Simulation summary

Within DFT (r2SCAN), an O atom (bonded to 2 Ga and 1 Zn; 2.80 Å from the defect) at an O vacancy holding one H (charge +1; as H on metal; the missing O was bonded to 2 In and 1 Ga; nearest metals Ga at 1.8 Å, In at 2.3 Å, In at 2.4 Å, Ga at 3.3 Å and In at 3.4 Å) in InGaZnO4 (amorphous, low density, 5.24 g/cm³) (remark: not checked against measurements; a learned potential made the glass; without the cell's charged background, about 0.2 eV higher per unit of positive charge; with the core hole its sign may differ) is found to have a ΔEB(O 1s, initial state) with respect to the pristine-film O average of 0.10 eV and a change in the atom's initial-state O 1s binding energy on introducing the defect of 0.17 eV.
Within r2SCAN+rVV10 on r2SCAN geometries, an interstitial metal atom, Co, in organosilicate low-k dielectric (SiCOH) with [CH3]/[Si] = 2/3 (charge +1, Fermi level at mid-gap, mean over cells' lowest sites) (remark: not checked against measurements; the glass is a bond-switching model) is found to have a solution energy with bulk cobalt as the reference state of 2.66 eV and a solution energy relative to an isolated Co atom of -2.23 eV.
Within r2SCAN + spin-orbit coupling, Zr5CuSn3 (P63/mcm) (r2SCAN structure) is found to have a G/A (ballistic) across (0001) of 0.528 ×10¹⁵ S/m², a G/A (ballistic) across (10-10) of 0.238 ×10¹⁵ S/m², a G/A (ballistic) across (11-20) of 0.238 ×10¹⁵ S/m² and a G/A (ballistic) across (10-11) of 0.451 ×10¹⁵ S/m².
An O atom (bonded to 2 In, 1 Ga and 1 Zn; 3.43 Å from the defect) at an O vacancy holding one H (charge -1; as H on metal; the missing O was bonded to 2 In and 1 Ga; nearest metals Ga at 1.8 Å, In at 2.2 Å, In at 2.2 Å, Ga at 3.4 Å and In at 3.5 Å) in amorphous In-Ga-Zn-O (In:Ga:Zn = 2:3:1) was studied in DFT (r2SCAN) (remark: such values missed their lab check; a learned potential made the glass; it may ionize in a larger cell; metals trap two of the electrons, and in HSE06 such forms are almost never as stable as charge +1; includes a lasting rearrangement of the glass), where its nuclear quadrupole coupling constant C_Q of ¹⁷O equals 2.63 MHz and its electric-field-gradient (EFG) asymmetry η equals 0.87.
Within DD-RSH-CAM, beryllium substituting for tungsten in 2H-WSe2 is found to have a shortest Be–Se bond length, q = -1 of 2.14 angstrom and an off-centre displacement of the Be atom at charge -1 of 0.77 angstrom.
Within harmonic transition-state theory on rev-vdW-DF2, the reaction Ti(N(CH3)2)2Cl2* + AlCl2* → Ti(N(CH3)2)2Cl* + AlCl3* on Al-terminated γ-TiAl(110) (remark: this method missed its lab check on barriers) is found to have a common logarithm of the rate constant of the forward reaction in s⁻¹ per site, at 200 °C and unit coverages of 7.6, a common logarithm of the rate constant of the forward reaction in s⁻¹ per site, at 300 °C and unit coverages of 8.4, a common logarithm of the rate constant of the forward reaction in s⁻¹ per site, at 400 °C and unit coverages of 9.0 and a lg(k_rev/s⁻¹) at 300 °C, site-normalised, unit coverages of 7.8.
Within DFT (r2SCAN), the hydrogen-fluorine pair (H_i–F_O) in alpha-quartz SiO2 (charge 0) (remark: such values missed their lab check; the frozen core may make Si's shifts 10 to 20% too large) is found to have an initial-state Si 2p core-level binding energy shift relative to the pristine crystal for an atom 0.7 Å from the defect center of -0.81 eV, an initial-state Si 2p core-level binding energy shift relative to the pristine crystal for an atom 3.0 Å from the defect center of -0.19 eV, an initial-state Si 2p core-level binding energy shift relative to the pristine crystal for an atom 3.2 Å from the defect center of -0.14 eV, an initial-state Si 2p core-level binding energy shift relative to the pristine crystal for an atom 3.4 Å from the defect center of 0.18 eV, an initial-state Si 2p core-level binding energy shift relative to the pristine crystal for an atom 4.3 Å from the defect center of -0.01 eV and an initial-state Si 2p core-level binding energy shift relative to the pristine crystal for an atom 4.6 Å from the defect center of 0.06 eV.
Within HSE06 ΔSCF on r2SCAN geometries, the oxygen-oxygen pair (O_i–O_i) in monoclinic HfO2 (charge +2, atom: Hf with 8 O at 2.05 to 2.29 Å, 2.3 Å from the defect) (remark: such values missed their lab check, which had only other elements; the frozen core may make Hf's shifts 10 to 20% too large) is found to have a Hf 4f core-level binding energy shift from the defect-free crystal of 0.83 eV.
polar o-ZrO2 with 6.25% of the cations replaced by Al and 1.56% of the O sites left vacant as compensation (clamped to the polar phase's (001) plane at 0% biaxial strain, in its own lowest orientation, one quasi-random Zr30Al2O63 cell) was studied in HSE06 on r2SCAN+rVV10 geometries (remark: not checked against measurements), where its ΔE relative to the polar Pca2_1 film equals 0.0 meV per formula unit.
Within r2SCAN with semicore states, an O atom (bonded to 1 In, 1 Ga and 1 Zn at 1.84 to 2.11 Å) in amorphous In-Ga-Zn-O (In:Ga:Zn = 3:2:1) (defect-free, quenched sample 1) (remark: such values missed their lab check; a learned potential made the glass) is found to have a nuclear quadrupole coupling constant C_Q of ¹⁷O of 4.29 MHz.
Within harmonic transition-state theory on optB88-vdW//rev-vdW-DF2, the decomposition of adsorbed SiH2N(C(CH3)(NCH3))(CH3) to adsorbed N,N'-dimethylacetamidinate and adsorbed SiH2 over Si-terminated CoSi2(111) (Me-amd: N,N'-dimethylacetamidinate) (remark: the same calculation in rev-vdW-DF2 missed its lab check on barriers) is found to have a log10 k_fwd (s⁻¹) at 200 °C of 3.9, a log10 k_fwd (s⁻¹) at 300 °C of 5.4, a log10 k_fwd (s⁻¹) at 400 °C of 6.5 and a lg(k_rev/s⁻¹) at 300 °C, site-normalised, unit coverages of 7.6.
In/Ta-substituted SrTiO3 in the perovskite structure (1 Ti-site In and 1 Ti-site Ta per 4 f.u.) (lowest arrangement found, stress-free, space group P1, pseudocubic axes a ≤ b ≤ c) was studied in DFT (LDA) (remark: the same calculation in PBEsol on the r2SCAN+rVV10 structure missed its lab check), where its optical dielectric constant along the a axis equals 5.23, its high-frequency relative permittivity ε∞ in the b direction equals 5.26 and its ε^∞_cc equals 5.22.
the bond-breaking attack of HF with H3O⁺ on the Si–Si bond of the Si model cluster Si(SiH3)(OH)2-SiH3 in water (3 further explicit waters, etchant at 1 mol/L, its parts already together, associative path) was studied in LC-ωPBE-D3(BJ)/SMD//B3LYP-D4 (remark: this method missed its lab check), where its G(reactant complex) − G(separated reactants) at 25 °C equals 22.9 kJ/mol, its G_rel of the Si–F bond-forming, H-transfer transition state TS1 (25 °C, zero at separated reactants) equals 83.3 kJ/mol, its Gibbs free energy change for forming the intermediate adduct from the separated reactants at 25 °C equals 75.4 kJ/mol, its ΔG(TS2) vs. separated reactants (Si–Si cleavage, 2 H transfers, 25 °C) equals 111.2 kJ/mol and its Gibbs energy ΔG of the post-reactive complex relative to the reactants at infinite separation (25 °C) equals -91.6 kJ/mol.
Within B2GP-PLYP-D3(BJ)//ωB97X-D3(BJ), the electron-induced heterolytic cleavage SnOBr → SnBr⁺ + O⁻ in the gas phase (remark: not checked against measurements) is found to have a thermodynamic energy threshold E_thr at 0 K of 8.94 eV.
Within optB88-vdW//rev-vdW-DF2, the (211) surface of CuAl2 (I4/mcm) (outer planes as cut: Al/Al/Al/Cu at depths of 0.0/0.1/0.4/0.7 Å, axes: 6.0 × 6.0 × 4.9 Å) (remark: not checked against measurements) is found to have an electron work function of 4.43 eV.
Nitrogen at an interstitial site in ordered Hf0.5Zr0.5O2 (Pc) (polar orthorhombic phase, Hf and Zr in alternate (001) planes, charge 0, spin 1/2, about C1 symmetry, nucleus: O with 1 N at 1.34 Å, 2 Zr at 2.10 to 2.16 Å and 1 Hf at 2.74 Å, 1.34 Å from the atom with the most spin) was studied in hybrid DFT (HSE06), where its ¹⁷O principal hyperfine coupling constant (smallest in magnitude) equals 13.1 MHz, its ¹⁷O A-tensor eigenvalue of intermediate magnitude equals 16.4 MHz, its ¹⁷O HFC principal value Aii (greatest in magnitude) equals -87.0 MHz and its core-polarization contribution to the ¹⁷O isotropic hyperfine coupling constant equals 27.1 MHz.
boron carbide (B13C2) (r2SCAN structure) was studied in DFT (r2SCAN), where its product of bulk resistivity and electron mean free path for current along a, with constant mean free path equals 23.6 ×10⁻¹⁶ Ω m², its ρλ along the c axis at constant λ equals 13.0 ×10⁻¹⁶ Ω m² and its resistivity-mean free path product ρλ in the constant-λ approximation (from the orientationally averaged conductivity) equals 18.5 ×10⁻¹⁶ Ω m².
Magnesium substituting for gallium in ZB GaAs (charge -1, no free-carrier scattering, 1e20 defects/cm³) was studied in PBEsol (partly with r2SCAN force constants) + T-matrix and Boltzmann transport (remark: the same calculation in r2SCAN missed its lab check on dopants that give free carriers; the defect's scattering is probably a little low), where its relative reduction in κph (300 K) equals 28 % and its increase in thermal resistivity at room temperature equals 11 m K/kW.
HfO2 (polar orthorhombic, No. 29) doped with Y and Nb on 6.25% and 6.25% of the cation sites respectively (stress-free, one quasi-random Hf28Y2Nb2O64 cell, lowest unconstrained path found for polarization reversal in 32 formula units) was studied in DFT-PBEsol (remark: not checked against measurements), where its ferroelectric switching barrier equals 55.6 meV per formula unit.
the dissociation of adsorbed MoO2(NH3)Cl2 into adsorbed MoO2(NH2)Cl2 and H on Mo/N-terminated β-Mo2N(001) was studied in RPBE//rev-vdW-DF2 (remark: this method puts whole depositions too far uphill), where its ΔrE for separately adsorbed species equals 0.39 eV.
Within rev-vdW-DF2 on r2SCAN+rVV10 geometries, single Al atom on Se-deficient freestanding monolayer GaSe, one Se atom removed from the top surface (remark: the same calculation in r2SCAN+rVV10 missed its lab check; a lower state that displaces an atom of the sheet isn't counted) is found to have a depth of the deepest binding site below the free-atom energy (positive if bound) of 2.32 eV and an energy of the most strongly bound site measured from the adatom state on the pristine sheet of -1.33 eV.
Br adatom on W(110) was studied in detailed balance with unit sticking on RPBE//rev-vdW-DF2 (remark: the same calculation in rev-vdW-DF2 missed its lab check on binding energies), where its log10(k_des/s⁻¹) at 200 °C equals -20.4, its log10(k_des/s⁻¹) at 300 °C equals -14.4 and its log10(k_des/s⁻¹) at 400 °C equals -10.1.
thermal ALD of Mo on Mo(110) from MoH2(EtCp)2, then HI, then H2 (doses: 10 Pa for 2 s then 100 Pa for 10 s then 100 Pa for 10 s, with 5 s purges) was studied in a mean-field microkinetic model on r2SCAN+rVV10//rev-vdW-DF2 (worse than guessing on published processes) (remark: this model missed its lab check; the precursor already loosens a ligand as it lands; the model has no sink for the precursor's carbon, so any that stays limits growth; no growth of Mo, with solid MoC favoured; that may be false, as this functional puts deposition too far uphill), where its net Mo atom uptake per ALD cycle at 100 °C equals 0.00 atoms/nm², its net Mo atom uptake per ALD cycle at 200 °C equals 0.00 atoms/nm² and its net Mo atom uptake per ALD cycle at 400 °C equals 0.00 atoms/nm².
aluminum- and gadolinium-doped Pca2_1 ZrO2 with the two dopants on 3.12% and 3.12% of the cation sites respectively and 1.56% of the O sites vacant for charge compensation (stress-free, one quasi-random Zr30AlGdO63 cell) was studied in hybrid DFT (HSE06), where its orientationally averaged static dielectric constant, clamped cell equals 25.4, its long-axis (a) static dielectric constant, strain-clamped equals 20.4, its ε22^S (static) equals 27.1 and its κ along the polar axis c (static, fixed strain) equals 28.9.